First-principles data

1. zincblende GeSi, platinum-on-germanium substitution, ordered host, defect in charge state 0: r2SCAN meta-GGA (remark: rough, as its electronic state depends on the k-points; rough, as an atom is too loosely held to be harmonic) k_stretch(Pt–Si) for the 3 nearest Si atoms 8.6 eV/Å², bond-stretching force constant k between Pt and its 4th closest Si atom 9.5 eV/Å²